[HSE06 at r2SCAN's lattice] wurtzite GaN in P63mc, O on N's site next to a vacancy of Ga, charge -2, Cs symmetry: ⟨d(O–Ga)⟩ over 3 Ga neighbors of the defect O = 1.901 angstrom